Simulation summary

Compound; Symmetry; System; Theory; Remark; Result
PdAg3; I4/mmm; -; HSE; without LO-TO splitting; ω_max(Γ) 175 cm^-1
Cr2Ta2C3; C2/m; +1% biaxial strain in the (010) plane; r2SCAN+rVV10; -; "mean density of states in a window of roughly ±0.2 eV centred on EF 0.453 states/eV per atom; energy difference ΔE with respect to the unstrained lattice 3.922 meV per atom; avg. in-plane stress (+ = tension) 5.769 GPa"
BaSr3Pd; Pm-3m; -; AM05; -; min. optical phonon freq. at Γ (imag. as negative) 34.73 cm^-1
K2LuInO4; P2/m; -; SevenNet-0 (machine-learned potential); -; incompressibility 86 GPa
Cd2PAt; I-42d; -; PET-MAD-S 1.6+D3(BJ) (machine-learned potential); -; "elastic constant C44 13.39 GPa; Poisson's ratio from the Hill-averaged bulk and shear moduli 0.369; polycrystalline longitudinal sound velocity 2.888 km s⁻¹; transverse sound velocity vt of the polycrystalline aggregate 1.317 km s⁻¹; θD from elastic constants 138.3 K"
BeAg2SnSe4; I-42m; -; PET-OMat-S (machine-learned potential); -; incompressibility 50 GPa
WNiCu2; P4mm; -; HSE; -; min. optical phonon freq. at Γ (imag. as negative) 114.2 cm^-1
CsTlY2Se4; P-6m2; -; HSE; -; E_form -1.8 eV atom⁻¹